{"formula": "Rb2K2ZnP2", "sg": "No. 166", "xc": "r²SCAN+rVV10 shifted to the HSE06 gap", "refractive index at long wavelengths": 2.20, "electronic permittivity": 4.82, "refractive index at 589 nm": 2.55, "birefringence at long wavelengths": 0.442, "birefringence at 589 nm": 0.719, "onset of direct absorption at 1 per μm [eV]": 2.40}
{"formula": "CrSbSe", "sg": "No. 14", "xc": "r²SCAN shifted to the HSE06 gap", "refractive index at long wavelengths": 3.99, "electronic permittivity": 15.9, "refractive index at 589 nm": 4.72, "birefringence at long wavelengths": 0.428, "birefringence at 589 nm": 0.961, "onset of direct absorption at 1 per μm [eV]": 0.99}
{"formula": "Ce3WN6", "sg": "No. 36", "xc": "r²SCAN shifted to the HSE06 gap", "refractive index at long wavelengths": 2.94, "electronic permittivity": 8.66, "refractive index at 589 nm": 3.37, "birefringence at long wavelengths": 0.078, "birefringence at 589 nm": 0.093, "onset of direct absorption at 1 per μm [eV]": 2.55}
{"formula": "Na5CuO2(CO3)", "sg": "No. 25", "xc": "r²SCAN shifted to the HSE06 gap", "refractive index at long wavelengths": 1.61, "electronic permittivity": 2.59, "refractive index at 589 nm": 1.65, "birefringence at long wavelengths": 0.098, "birefringence at 589 nm": 0.103, "Abbe number": 21}
{"formula": "CaMoON2", "sg": "No. 1", "xc": "r²SCAN shifted to the HSE06 gap", "refractive index at long wavelengths": 2.94, "electronic permittivity": 8.67, "refractive index at 589 nm": 3.31, "birefringence at long wavelengths": 0.296, "birefringence at 589 nm": 0.479, "onset of direct absorption at 1 per μm [eV]": 1.75}
{"formula": "Ba2ScNpO6", "sg": "No. 12", "xc": "r²SCAN shifted to the HSE06 gap", "refractive index at long wavelengths": 2.03, "electronic permittivity": 4.10, "refractive index at 589 nm": 2.07, "birefringence at long wavelengths": 0.018, "birefringence at 589 nm": 0.023, "Abbe number": 29}
{"formula": "C4H8ClNO2S", "sg": "No. 14", "xc": "r²SCAN+rVV10 shifted to the HSE06 gap", "refractive index at long wavelengths": 1.75, "electronic permittivity": 3.05, "refractive index at 589 nm": 1.79, "birefringence at long wavelengths": 0.218, "birefringence at 589 nm": 0.253, "Abbe number": 26}
{"formula": "PbBrCl", "sg": "No. 166", "xc": "r²SCAN+rVV10 shifted to the HSE06 gap", "refractive index at long wavelengths": 2.11, "electronic permittivity": 4.46, "refractive index at 589 nm": 2.20, "birefringence at long wavelengths": 0.106, "birefringence at 589 nm": 0.119, "Abbe number": 18}
{"formula": "CsPbFe2Br8", "sg": "No. 8", "xc": "r²SCAN+U+rVV10 shifted to the HSE06 gap", "refractive index at long wavelengths": 1.93, "electronic permittivity": 3.74, "refractive index at 589 nm": 2.01, "birefringence at long wavelengths": 0.056, "birefringence at 589 nm": 0.143, "onset of direct absorption at 1 per μm [eV]": 1.97}
{"formula": "Al2TeSe2", "sg": "No. 109", "xc": "r²SCAN+rVV10 shifted to the HSE06 gap", "refractive index at long wavelengths": 2.41, "electronic permittivity": 5.80, "refractive index at 589 nm": 2.55, "birefringence at long wavelengths": 0.000, "birefringence at 589 nm": 0.008, "Abbe number": 13}
{"formula": "CsKAuH3", "sg": "No. 194", "xc": "r²SCAN shifted to the HSE06 gap", "refractive index at long wavelengths": 1.88, "electronic permittivity": 3.54, "refractive index at 589 nm": 1.97, "birefringence at long wavelengths": 0.107, "birefringence at 589 nm": 0.136, "Abbe number": 13}
{"formula": "SbBrO2F6", "sg": "P2/c", "xc": "r²SCAN+rVV10 shifted to the HSE06 gap", "refractive index at long wavelengths": 1.66, "electronic permittivity": 2.77, "refractive index at 589 nm": 1.71, "birefringence at long wavelengths": 0.252, "birefringence at 589 nm": 0.298, "Abbe number": 19}